{"compound": "B2 ScCd", "method": "DFT-r2SCAN", "magnetic moment per atom [μB/atom]": 0.00}